CuAu-ordered GaAlAs2 in P-4m2 by LDA -> lowest Γ-point phonon frequency excluding acoustic modes (imaginary reported as negative) 82.29 cm-1
zinc monoxide, under uniaxial strain of -1.5% in the [11-20] direction by PET-OMat-S+D3(BJ) (machine-learned potential) -> lowest Γ-point phonon frequency excluding acoustic modes (imaginary reported as negative) 93.11 cm-1
SnSi3C2Ge2 in P3m1 by PBEsol -> lowest Γ-point phonon frequency excluding acoustic modes (imaginary reported as negative) 56.30 cm-1
SrPbTi2O6 in I4mm, No. 107 by PBE -> lowest Γ-point phonon frequency excluding acoustic modes (imaginary reported as negative) 74.93 cm-1, mean clamped-ion dielectric constant 6.281, isotropically averaged refractive index n(λ → ∞) 2.506, optical anisotropy Δn (n_e − n_o) -0.149; vs experiment: Pb0.5Sr0.5TiO3 (alloy): refractive index 2.27 (film, at 532 nm)
Y2ScInN4 in R3m, No. 160 by SevenNet-l3i5 (machine-learned potential) -> lowest Γ-point phonon frequency excluding acoustic modes (imaginary reported as negative) 90.44 cm-1
Co2NiSi6 in P-3m1, No. 164, -3.6% (0001) biaxial strain by r2SCAN -> lowest Γ-point phonon frequency excluding acoustic modes (imaginary reported as negative) 131.2 cm-1
ordered Cd0.75Zn0.25Se in P3m1, No. 156 by rev-vdW-DF2 -> lowest Γ-point phonon frequency excluding acoustic modes (imaginary reported as negative) -72.52 cm-1
KYSn2O6 in I-42m by MACE-MPA-0 (machine-learned potential) -> lowest Γ-point phonon frequency excluding acoustic modes (imaginary reported as negative) -171.9 cm-1